Crystal, Case, Method, Remark, "Defect level E(0/-1) − E_v, hydrostatic strain with ΔV/V₀ = -1.5% [eV]", "Defect level E(0/-1) − E_v, hydrostatic strain with ΔV/V₀ = +1.5% [eV]", ε(0/-1) − E_VBM at -2% biaxial (001) strain [eV], ε(0/-1) − E_VBM at +2% biaxial (001) strain [eV], "CTL (0/-1) from the valence band edge at -1% strain, [100] uniaxial loading, most favourable orientation [eV]", "CTL (0/-1) from the valence band edge at +1% strain, [100] uniaxial loading, most favourable orientation [eV]"
4H-carborundum, "complex of a B substitutional on C and a vanadium substitutional on Si, global-minimum configuration found for each charge state", HSE06, not checked against measurements, 2.118, 2.016, 2.116, 1.851, 2.014, 2.001